Simulation summary

transition-state theory on r2SCAN+rVV10 predicts that (cyclopentadienyl)tris(dimethylamido)hafnium adsorbed on a full inhibitor layer of trimethoxy(phenyl)silane (bound by SiPh(OMe)3 + H* → SiC8H11O2* + CH4O; 2.1 per nm²) on amorphous SiO2 with 4.1×10¹⁴ OH/cm² (1.45 nm² surface unit cell, gas-phase pressure of 10 Pa) (remark: not checked against measurements; one patch of a glass that a learned potential made; the slab has a lower form; with estimated vibrations) has a log10 of the equilibrium fractional coverage by the intact molecule, ignoring reactions (250 °C) of -8.6.